First-principles data

Task: estimate the SevenNet-l3i5+D3(BJ) (machine-learned potential) result for monoclinic Cd1 Mg2 Se4 Te1 Zn2 [Cm, No. 8].
Answer: formation energy referenced to the R3m phases of Mg2Zn3Se4Te and Mg2Cd3Se4Te 4.003 meV atom⁻¹

Q: What does SevenNet-l3i5+D3(BJ) (machine-learned potential) give for Mg4ZnCd5Se8Te2 [Cm]?
A: The formation energy referenced to the R3m phases of Mg2Zn3Se4Te and Mg2Cd3Se4Te is 2.250 meV atom⁻¹.